Calculated properties

Crystal & Space group & Case & Method & Remark & Formation energy [eV] \\
\hline
mercuric iodide & - & neutral V_I (site 1 of 3) in a sheet, 24-atom cell, Hg-rich & SG4 & doubtful: it includes the strain energy of another functional's geometry & 1.2 \\
rhombohedral Sn2Zn3CdO8 & No. 166 & neutral V_Zn, 28-atom cell, from the pure elements & PBEsol & - & 5.7 \\